First-principles data

AM05 gives the point defect S_N in tetragonal titanium niobium nitride (TiNbN2) (I41/amd, no. 141) (12.5% S) a density of states within about 0.4 eV of the Fermi level of 0.439 states/eV per atom.
DFT (PBE) predicts that monoclinic Fe-Co-Pt compound Fe3Co2Pt (P2/m, no. 10) has a density of states within about 0.4 eV of the Fermi level of 0.840 states/eV per atom, a spin polarisation near the Fermi level of -59.80 % and a largest spin moment on one atom of 2.869 μB.
r2SCAN meta-GGA predicts that C substituting for B (site 2 of 3) in ThTiB4 (Cmmm) (12.5% C) has a density of states within about 0.4 eV of the Fermi level of 0.241 states/eV per atom.
DFT (PBEsol) gives the neutral point defect Va_Si (site 2 of 2) in monoclinic beryllium hafnium titanium silicide (Be4HfTi3Si4) (P2/m, no. 10) (24-atom cell) a density of states within about 0.4 eV of the Fermi level of 0.438 states/eV per atom.
PBE+D3(BJ) predicts that the neutral point defect Li_i in trigonal zirconium telluride (ZrTe2) (P-3m1, no. 164) (27-atom cell) has a density of states within about 0.4 eV of the Fermi level of 0.359 states/eV per atom.
DFT (PBEsol) predicts that the point defect Pb_Nb in cubic Nb (Im-3m, no. 229) (1 in 32) has a density of states within about 0.4 eV of the Fermi level of 1.252 states/eV per atom.
DFT-LDA predicts that the point defect As_Se in trigonal S3SeTaW (P3m1, no. 156) (1 in 4) (remark: doubtful) has a density of states within about 0.4 eV of the Fermi level of 0.492 states/eV per atom.
DFT (PBEsol) predicts that Si substituting for Ge in ThRu2Ge2 (I4/mmm) (1 in 10) has a density of states within about 0.4 eV of the Fermi level of 0.486 states/eV per atom.